Simulation summary

When orthorhombic LaYTe₃ in Cmcm, No. 63 (at T = 300 K) is calculated with r2SCAN+rVV10, the lattice thermal conductivity along the a axis within a single 100 nm grain is 1.5 W m-1 K-1, the lattice contribution to the thermal conductivity along b within one grain of size 100 nm is 0.71 W m-1 K-1 and the κ_L along c in a single 100 nm grain is 1.1 W m-1 K-1.